Q: What does PBEsol give for P21/c Hf0.5Zr0.5O2 co-doped with 12.5% Y and 6.25% Ce on the cation sublattice, charge-compensated by vacancies on 3.12% of O sites (cell and ions relaxed to zero stress, single Hf13Zr13Y4Ce2O62 SQS cell) (remark: not checked against measurements; the monoclinic phase is strongly distorted)?
A: The ⟨ε∞⟩ is 5.08.

Q: What does r²SCAN+rVV10 give for (Ba, Mo) co-doped monoclinic ZrO2 (P21/c) with 6.25% Ba and 6.25% Mo on the cation sites (cell and ions relaxed to zero stress, single Zr28Ba2Mo2O64 SQS cell) (remark: not checked against measurements; the monoclinic phase is strongly distorted)?
A: The ⟨ε∞⟩ is 4.96.

Q: What does PBEsol give for Ge:ZrO2, tetragonal P42/nmc, 6.25% cation-site substitution, dopants ordered into adjacent cation planes in turn perpendicular to the polar-phase b axis (no external stress, supercell composition Zr30Ge2O64) (remark: not checked against measurements)?
A: The ⟨ε∞⟩ is 5.53.

Q: What does HSE06 give for tetragonal (P42/nmc) HfO2 with uncompensated O vacancies on 6.25% of the O sites (no external stress, supercell composition Hf32O60) (remark: not checked against measurements; the tetragonal cell is distorted, and is tetragonal only on average)?
A: The ⟨ε∞⟩ is 5.23.